DFT results

- oxygen-vacancy–chlorine complex near the interface of an amorphous La₂O₃ film on amorphous SiO₂, 0.5 Å into the amorphous La2O3 from interface 1: HSE06 (remark: one site in one model; a metastable level; includes a wider rearrangement of the stack; its depth differs with its charge; this method missed its lab check) (+1/0) charge transition level above the a-La₂O₃ VBM 3.41 eV, (0/-1) charge transition level above the a-La₂O₃ VBM 2.88 eV